Cs3Rb2InI6 in C2/m was studied in r2SCAN+rVV10, where its per-atom electron population of the occupied Cs(5p) states equals 6.0, its mean energy of the filled cesium 5p states measured from the valence band edge equals -7.82 eV, its per-atom electron population of the occupied Rb(4p) states equals 6.0, its mean energy of the filled rubidium 4p states measured from the valence band edge equals -10.26 eV, its per-atom electron population of the occupied In(5s) states equals 2.0 and its mean energy of the filled indium 5s states measured from the valence band edge equals -2.41 eV.

Within r2SCAN+rVV10 shifted to the HSE06 gap, Ba3SeS2 in C2/c is found to have a direct optical absorption onset E_onset at 1 μm⁻¹ of 3.13 eV, a computed E_onset − Eg of 0.17 eV, a direct optical absorption onset E_onset at 10 μm⁻¹ of 3.44 eV, an absorption coefficient at 589 nm from direct transitions of 0.00 per μm and an ideal solar cell efficiency for a 0.5 μm thick absorber with direct absorption only of 3.0 %.

Within r2SCAN+rVV10, TlAcTiS4 in P2_1/m, #11 is found to have a per-atom electron population of the occupied Tl(6s) states of 1.9, a mean energy of the filled thallium 6s states measured from the valence band edge of -3.48 eV, a per-atom electron population of the occupied Tl(6p) states of 0.8, a per-atom electron population of the occupied Ac(6d) states of 1.8, a per-atom electron population of the occupied Ac(5f) states of 0.5 and a mean energy of the filled actinium 5f states measured from the valence band edge of -2.99 eV.

Within DFT-HSE06, Rb2K4Au2O in I4/mmm, #139 is found to have a computed bandgap energy of 0.00 eV.

Mn2Te3Se in Pm, #6 was studied in r2SCAN+rVV10, where its distance between the nearest manganese and selenium atoms equals 2.50 angstrom and its distance between the nearest manganese and tellurium atoms equals 2.70 angstrom.

C16H16CuN4O8 in P-1 was studied in r2SCAN+rVV10, where its fully spin-polarised energy range at the top of the valence band equals 0.00 eV and its E_CBM(opposite spin) − E_CBM equals 0.38 eV.

Within r2SCAN+U+rVV10, CdFe2I6Cl2 in P-3, #147 is found to have a total magnetic moment per atom of 0.00 μB/atom.

Eu2GeRuO8 in P1, #1 was studied in DFT-r2SCAN, where its local magnetic moment on Ru equals 0.78 μ_B.